Computed values

B2GP-PLYP-D3(BJ)//ωB97X-D3(BJ) run on gaseous CoCl2(thf)⁺, quintet, cation of: dichloro(tetrahydrofuran)cobalt (remark: the triplet is spin-contaminated, so the true gap may differ much) finished: ΔE_elec(triplet − quintet) = 0.64 eV